rev-vdW-DF2 gives a 5-layer stack of WSe2 in AbA BcB CaC AbA BaB stacking (stacking written from the bottom layer up, anion sites capitalized) (remark: not checked against measurements) a lattice constant (fixed at the lone layer's) of 3.299 Å, an interlayer binding energy (per interface) of 22.64 meV/Å², an electrostatic potential step (vacuum above minus below) of -160.0 mV and an out-of-plane 2D polarization (positive upward) of -1.417 pC/m.